DFT results

Task: estimate the revPBE result for a two-dimensional structure of NbWTe₄ (uniaxial ε = +1% along the shortest lattice translation).
Answer: E$_{vac}$ − E$_{F}$ 4.79 eV

Task: estimate the DFT (PBE) result for an isolated sheet of Nb$_{2}$CO$_{2}$.
Answer: E$_{vac}$ − E$_{F}$ 5.91 eV

Q: What does DFT (PBE) give for an isolated sheet of MoReTe$_{4}$?
A: The E$_{vac}$ − E$_{F}$ is 4.38 eV.

Task: estimate the RPBE result for an isolated sheet of SnSeTe (remark: doubtful).
Answer: E$_{vac}$ − E$_{F}$ 5.14 eV

Task: estimate the MS2 result for an isolated sheet of Ta$_{2}$SiSe$_{2}$ (on the lattice of Ta2SiS2).
Answer: E$_{vac}$ − E$_{F}$ 4.81 eV

Task: estimate the DFT (PBEsol) result for an isolated sheet of TaS$_{2}$ (tantalum disulfide).
Answer: E$_{vac}$ − E$_{F}$ 5.09 eV

Task: estimate the DFT (PBE) result for a sheet of TaTe2 (+1.5% biaxial strain in its plane).
Answer: E$_{vac}$ − E$_{F}$ 4.89 eV

Task: estimate the r2SCAN meta-GGA result for an isolated sheet of MnFeBr$_{4}$.
Answer: E$_{vac}$ − E$_{F}$ 5.16 eV